First-principles data

Calculations on Ra2LuPaO6 (Fm-3m) with hybrid DFT (HSE06) yield a computed band gap of 5.37 eV.